Calculated properties

compound; symmetry; theory; magnetic moment per atom [μB per atom]
CsRbPtCd; F-43m, no. 216; r²SCAN; 0.00